Simulation summary

According to DD-PBE0 on HSE06 geometries, C on B's site next to O on N's site in BN (space group F-43m) (charge -1, spin 1/2, about Cs symmetry) has a net spin on all the B atoms of 0.10 electrons, a net spin on all the C atoms of 0.66 electrons, a net spin on all the N atoms of 0.18 electrons and a net spin on all the O atoms of 0.06 electrons.